Computed values

revPBE+D3 gives Ba3 Ni1 O9 Sb2 [P6₃mc] (remark: in its own antiferromagnetic order) a magnetic moment of 0.00 μB per atom. HSEsol gives O7 Re2 [P2₁2₁2₁] a ΔHf of -1.46 eV/atom. When it is measured, the formation enthalpy is -297.5 kcal/mol, or -1.433 eV/atom (298 K).